DFT results

[PET-OMat-S (machine-learned potential)] In2Ga2ZnCuO8 (space group Pm), +2% uniaxial strain along [010]: volume = 12.2 Å³ per atom
[MS2] SrCuSF (space group P4/nmm) (remark: doubtful): hole mass (harmonic mean over directions) = 1.028 m_e
[DFT (PBEsol)] Cs₂NaNF₆ (space group Fm3̄m), at a pressure of 6 GPa (remark: doubtful): hole mass (harmonic mean over directions) = 6.379 m_e
[revTPSS] HgCdSTe (space group R3m): volume = 30.7 Å³ per atom
[r2SCAN meta-GGA] InGa₆As₄Sb₃ (space group Cm): lattice constant a = 13.94 Å, lattice constant b = 4.190 Å, lattice constant c = 12.56 Å, density = 5.451 g/cm³, mean distance to the nearest neighbour = 2.514 Å, β of the conventional cell = 95.59 °
[rev-vdW-DF2] GeBi2Sb2Te7 (space group P-3m1), -0.75% uniaxial strain along [11-20]: theoretical smallest direct gap = 0.250 eV
[HSE06 hybrid DFT] KZnAs (space group P6₃/mmc): mean electron mass = 0.10 electron masses
[r2SCAN meta-GGA] HfTiZn4Al6 (space group I-42m): volume = 16.8 Å³ per atom
[HSE06+D3] NbSeBr₂ (space group C2) (remark: doubtful): hole mass (harmonic mean over directions) = 0.947 m_e
[r2SCAN meta-GGA] Sc₃Fe₂Co₆Ni (space group R3̄m): volume = 13.4 Å³ per atom
[DFT-LDA] vanadium disulfide (space group P3̄m1), lattice fixed to that of SeS₂: density of states within about 0.2 eV of the Fermi level = 0.830 states/eV per atom, mean Fermi velocity = 1.342 10⁵ m/s, spin polarisation near the Fermi level = 89.83 %, largest spin moment on one atom = 1.084 μB
[r2SCAN meta-GGA] Nb₂S₃Te, nanosheet, uniaxial Δa/a_0 = +1.6%, with a the shortest lattice vector: transverse strain in the plane = -0.474 %
[r2SCAN meta-GGA] Y₄CoRhPd (space group P2/m): elastic Debye temperature = 263.5 K
[BEEF-vdW] NaSrSnNbO6 (space group F-43m): energy of formation = -2.41 eV per atom
[SCAN] BePbPSb (space group Cc) (remark: doubtful: it includes the strain energy of another functional's geometry): energy of formation = 0.01 eV per atom
[RPA@r²SCAN] MgLi2SiS4 (space group C2) (remark: doubtful: it includes the strain energy of another functional's geometry): energy relative to the I-42m order = -8.519 meV/atom